K4AgAt3 [Cmmm] / r2SCAN+rVV10 / electron density of states mass 0.63 m_e / effective density of conduction states at 300 K 1.3e+19 per cm³ / distance to the next conduction band 0.90 eV / hole mass 1.8 m_e / hole density of states mass 2.8 m_e / effective density of valence states at 300 K 1.2e+20 per cm³
NaPtPaS3 [Cmcm] / DFT (r2SCAN) / electron density of states mass 16 m_e / effective density of conduction states at 300 K 1.6e+21 per cm³ / distance to the next conduction band 0.00 eV / hole mass 1.5 m_e / hole density of states mass 3.9 m_e / effective density of valence states at 300 K 1.9e+20 per cm³
Tl2Rh2NpS6 [C2/m] / DFT (r2SCAN) / electron density of states mass 0.98 m_e / effective density of conduction states at 300 K 2.4e+19 per cm³ / distance to the next conduction band of its spin 0.44 eV / hole mass 2.0 m_e / hole density of states mass 1.9 m_e / effective density of valence states at 300 K 6.7e+19 per cm³
CsTl2AsCl6 [R-3] / r2SCAN+rVV10 / electron density of states mass 6.3 m_e / effective density of conduction states at 300 K 3.9e+20 per cm³ / distance to the next conduction band 0.00 eV / hole mass 3.4 m_e / hole density of states mass 3.1 m_e / effective density of valence states at 300 K 1.4e+20 per cm³
Fr2V3O8 [P4bm] / r2SCAN+U / electron density of states mass 7.1 m_e / effective density of conduction states at 300 K 4.7e+20 per cm³ / distance to the next conduction band of its spin 0.00 eV / distance to the conduction bottom of the other spin 0.05 eV / hole mass 7.7 m_e / hole density of states mass 6.3 m_e
C14H10Cl2N2O [P-1] / r2SCAN+rVV10 / electron density of states mass 11 m_e / effective density of conduction states at 300 K 9.2e+20 per cm³ / distance to the next conduction band 0.00 eV / hole mass 11 m_e / hole density of states mass 8.7 m_e / effective density of valence states at 300 K 6.4e+20 per cm³
Na2Pd3S4 [Fddd] / DFT (r2SCAN) / electron density of states mass 1.2 m_e / effective density of conduction states at 300 K 3.5e+19 per cm³ / distance to the next conduction band 0.26 eV / hole mass 2.2 m_e / hole density of states mass 3.1 m_e / effective density of valence states at 300 K 1.4e+20 per cm³
Tl2AcNpSe4 [P2/m] / r2SCAN+rVV10 / electron density of states mass 2.7 m_e / effective density of conduction states at 300 K 1.1e+20 per cm³ / distance to the next conduction band of its spin 0.03 eV / hole mass 0.78 m_e / hole density of states mass 1.9 m_e / effective density of valence states at 300 K 6.5e+19 per cm³